First-principles data

| Compound | Case | Method | Mean distance from the doped site to its 12 nearest neighbours [Å] | Change in volume per atom [%] |
|---|---|---|---|---|
| L12 Fe3Ge | point defect Bi_Fe, doped with 16.7% bismuth | DFT (r2SCAN) | 2.785 | 17.91 |